DFT results

LAK gives tetragonal WCrCN (I4̄m2) a magnetic moment of 0.6 μB/atom. rVV10 predicts that TiSi3C3Sn (P3m1) has a magnetic moment of 0.0 μB/atom.